Computed values

Crystal  Case  Theory  Remark  σ_peak (O K-edge absorption, 1st of 4 peaks) [Mb]  Absolute height of the 2nd of 4 peaks in the oxygen K-edge absorption spectrum [Mb]  σ_peak (O K-edge XAS, peak 3 of 4) [Mb]  O K-edge XAS peak cross-section (peak 4 of 4) [Mb]
low-density amorphous InGaZnO4 (4.75 g/cm³)  O atom (neighbours In at 2.07 Å (which has 5 O), Zn at 2.13 Å (5 O), In at 2.22 Å (5 O), In at 2.27 Å (5 O)), defect-free, melt-quenched sample 1, broadened by 1 eV, energy scale aligned to the experimental peak of ZnO  r2SCAN with a full core hole  not checked against measurements; a learned potential made the glass  0.91  0.82  0.43  0.42